{"compound": "YBiO3", "space_group": "R3c", "method": "r2SCAN+rVV10", "formation energy [eV atom⁻¹]": -2.59}
{"compound": "L12 Fe3Pt", "space_group": "Pm-3m", "method": "r2SCAN meta-GGA", "volumetric mass density [g/cm3]": 11.46, "formation energy ΔEcp relative to the most competing phases [meV/atom]": 52, "atomisation energy per atom [eV atom⁻¹]": 5.07, "electronic DOS g(EF) [per eV per atom]": 0.93}
{"compound": "MgZn3O4", "space_group": "Cm", "method": "r2SCAN meta-GGA", "ε∞ (r2SCAN)": 3.82}
{"compound": "α-WC", "method": "DFT (PBEsol)", "G [GPa]": 296, "Young's modulus E [GPa]": 715, "observed": "shear modulus 270 GPa (298 K), Young's modulus 710 GPa"}